First-principles data

With r2SCAN, we obtain for BaZnO2 (Cmcm) (+2% isotropic strain within the (010) plane) a cell length a of 3.549 Å, a b of 11.82 Å, a c lattice constant of 6.073 Å, a crystallographic density Dx of 6.119 g/cm^3, a mean NN distance of 2.189 Å and a minimum distance from O to its nearest neighbors of 1.979 Å.

Calculations on GaAl2P2Sb (P3m1) with PBEsol yield a cell length a of 4.014 Å, a c lattice constant of 9.872 Å, a crystallographic density Dx of 3.705 g/cm^3 and a mean NN distance of 2.406 Å.